Calculated properties

| compound | symmetry | system | method | remark | surface energy per unit area [J/m2] |
|---|---|---|---|---|---|
| hexagonal CaYPd4Al2(11-20) surface | No. 187 | 8.6-Å-thick slab | SevenNet-0 (machine-learned potential) | - | 1.05 |
| CsAgTeCl6 | P312 | (11-20) surface, 6.9 Å film | HISS | doubtful: it includes the strain energy of another functional's geometry | 0.08 |
| tetragonal MgCoB(101) surface | No. 129 | 11.9-Å-thick slab | DFT (PBEsol) | - | 2.19 |
| hexagonal Ru5Ir(10-10) surface | No. 189 | 8.1-Å-thick slab | PET-OMat-S (machine-learned potential) | - | 3.25 |
| Co2NiCu2 | I4mm | (110) surface, 5.2 Å film | DFT (r2SCAN) | doubtful: it includes the strain energy of another functional's geometry | 2.12 |
| monoclinic Cs2WO2F4(010) surface | No. 12 | 9.2-Å-thick slab | HISS | doubtful: it includes the strain energy of another functional's geometry | 0.19 |
| rhombohedral ordered GeS0.5Se0.25Te0.25(11-20) surface | No. 160 | 3.9-Å-thick slab | r2SCAN+SOC | doubtful: it includes the strain energy of another functional's geometry | 0.15 |
| orthorhombic ordered Sr0.5Ca0.5Ga(010) surface | No. 38 | 8.2-Å-thick slab | PET-MAD-S 1.6 (machine-learned potential) | - | 0.79 |